HfTiIr₂ [Cmcm]
functional: r2SCAN
mean Bader basin volume (Hf): 12.2 Å³
mean Bader basin volume (Ti): 9.4 Å³
mean Bader basin volume (Ir): 21.8 Å³

Cs₂NaAsBr₆ [Fm3̄m]
functional: HSE06
calculated band gap: 3.19 eV